Simulation summary

Q: What does GGA-PBE give for a neutral sulfur monovacancy (site 5 of 5) in Mg2S5Zn3 (Cm, no. 8) (30 atoms per supercell)?
A: The mean outward NN displacement Δr around the defect is -0.288 Å and the largest atomic shift in the host crystal is 0.494 Å.

Task: estimate the GGA-PBE result for the (100) facet of orthorhombic palladium monosilicide (11.2-Å-thick slab).
Answer: γ_surf 1.50 J/m^2

Q: What does HSE06@PBE give for the (100) facet of CdS2SeZn2 (Imm2, no. 44) (8.0-Å-thick slab)?
A: The ionization potential is 6.58 eV.

Q: What does HSE03 give for a nanosheet of GaIn5Te6?
A: The calculated electronic band gap is 1.94 eV.

Task: estimate the GGA-PBE result for the (11-20) facet of AuBiSr (P6_3/mmc, no. 194) (7.3-Å-thick slab).
Answer: mean nearest-neighbour (NN) spacing 2.964 Å, slab thickness between the outermost nuclei 5.526 Å and smallest interatomic separation 2.765 Å

Q: What does RPBE+D3 give for a neutral Te vacancy (site 2 of 4) in a sheet of Bi2Sb2SeSTe4 (20-atom cell, from the pure elements) (remark: doubtful: it includes the strain energy of another functional's geometry)?
A: The energy of formation is 1.92 eV.

Task: estimate the GGA-PBE result for the (11-20) facet of cadmium(II) selenide (CdSe) (P6_3/mmc, no. 194) (4.1-Å-thick slab).
Answer: γ_surf 0.06 J/m^2

Q: What does SCAN give for In3O6Sc (Pc, no. 7)?
A: The mixing enthalpy with respect to Pbcn In2O3 and Pbcn Sc2O3 is 11.01 meV atom⁻¹.

Task: estimate the rev-vdW-DF2 result for Ge substituting for Bi in tetragonal BiOI (P4/nmm) (1 in 8).
Answer: cell length a 3.975 Å, lattice constant c 9.234 Å, ⟨dNN⟩ (dopant site, 4-fold coordination) 2.012 Å and atomic volume change ΔΩ/Ω0 -1.660 %

Q: What does HSE06@PBE give for the (100) surface of GeSi4 (C2/m) (5.6 Å film, hydrogen-capped)?
A: The ionization potential is 5.60 eV.

Q: What does GGA-PBE give for NiAl3 (Pnma)?
A: The average DOS within approximately ±0.4 eV of the Fermi level is 0.283 states/eV per atom.

Task: estimate the DFT-LDA result for the (001) facet of Ge6NbTa2 (C222, no. 21) (20.4-Å-thick slab).
Answer: average DOS within approximately ±0.2 eV of the Fermi level 0.572 states/eV per atom

Q: What does HSE give for Al2InN4Sc (P3m1, no. 156)?
A: The calculated widest gap in the density of states around EF is 2.720 eV and the calculated occupied-unoccupied gap is 2.720 eV.

Task: estimate the GGA-PBE result for Al2As2GaP (P1, no. 1).
Answer: mixing enthalpy with respect to P3m1 Ga3PAs2 and P3m1 Al3PAs2 2.056 meV atom⁻¹

Q: What does GGA-PBE give for the (11-20) facet of Cu5Zn2 (R-3m, no. 166) (6.6-Å-thick slab)?
A: The calculated electronic band gap is 0.00 eV.

Q: What does BLYP give for the (001) facet of β-iron monoboride (6.0-Å-thick slab)?
A: The net magnetic moment μ is 0.92 μ_B/atom.

Task: estimate the DFT-LDA result for a neutral Ge vacancy (next to 3 Ge and 1 Si) in Sn3Ge4Si3 (Cm) (30-atom cell).
Answer: calculated occupied-unoccupied gap 0.000 eV

Q: What does DFT-LDA give for neutral interstitial hydrogen in O8Ru3Ti (R-3, no. 148) (vs. pure elements, 24 atoms/cell) (remark: doubtful: it includes the strain energy of another functional's geometry)?
A: The energy of formation is -1.23 eV.

Q: What does DFT-LDA give for MoAsBr (R3m)?
A: The cell volume per atom is 19.2 Å³/atom.

Task: estimate the DFT-LDA result for the (100) facet of magnesium ditantalate (MgTa2O6) (P4_2/mnm, no. 136) (4.7-Å-thick slab).
Answer: ionization potential 8.34 eV

Task: estimate the GGA-PBEsol result for the (100) facet of Cd2SeTe (Pmn2_1, no. 31) (8.9-Å-thick slab).
Answer: conduction band minimum below the vacuum level 4.02 eV

Q: What does DFT-LDA give for the (010) facet of Si2TiZr (Pmc2_1, no. 26) (15.4-Å-thick slab) (remark: doubtful: it includes the strain energy of another functional's geometry)?
A: The γ_surf is 2.75 J/m^2.

Task: estimate the PET-MAD-S 1.6+D3(BJ) (machine-learned potential) result for the (11-20) facet of HgSeTeZn (R3m, no. 160) (4.4-Å-thick slab).
Answer: γ_surf 0.27 J/m^2

Q: What does optB86b-vdW give for the (110) facet of NbRu2Ta (P4/mmm, no. 123) (8.7-Å-thick slab)?
A: The WF is 4.84 eV.